Simulation summary

amorphous InGaZnO4 (cooled at 3 K/ps), hydroxyl's O at interstitial H (charge +1); HSE06 ΔSCF on r2SCAN geometries (remark: a learned potential made the glass; some sites include a lasting rearrangement of the glass); dispersion (1 s.d.) of oxygen 1s core-level shifts among 26 sites 0.29 eV